Compound & Space group & Case & Functional & Remark & Result \\
\hline
Ni$_{2}$CuAl$_{3}$ intermetallic & Cmmm & neutral vacancy on the copper sublattice, cell size N$_{atoms}$ = 24 & DFT (PBE) & - & density of states within about 0.4 eV of the Fermi level 0.322 states/eV per atom \\
hafnium zirconium titanium telluride HfZr$_{2}$TiTe$_{8}$ & P2/m & - & r²SCAN+rVV10 & doubtful: it includes the strain energy of another functional's geometry & formation energy -0.95 eV/atom \\
Mn3Pt & P63/mmc & (10-10) surface, 8.9 Å film & DFT (PBE) & doubtful & density of states at the Fermi level 0.802 states/eV per atom \\
Al6P5N & P31m & neutral H interstitial, 36-atom cell & DFT (PBEsol) & doubtful: the moment doesn't fit the electron count, so bands are partly filled on this k-mesh & calculated widest gap near the Fermi level 1.284 eV; calculated gap between filled and empty levels 0.000 eV \\
PbSiC$_{2}$ & R3m & - & DFT (PBEsol) & - & volume 14.0 Å³/atom \\
ordered Sn$_{0.2}$Si$_{0.8}$C & I$\bar{4}$ & neutral tin-on-carbon antisite (next to 4 Si), 40-atom host supercell, chemical potentials taken from the elemental phases & DFT (PBEsol) & - & formation energy 6.08 eV \\
rutile magnesium difluoride & - & oxygen replacing fluorine, 1 out of 16 & PBE+D3(BJ) & - & net spin moment of the cell 1 μB; largest spin moment on one atom 0.963 μB \\
silver bismuth selenide Ag$_{3}$BiSe$_{3}$ & R3c & - & HSE06 hybrid DFT & - & calculated band gap 1.31 eV \\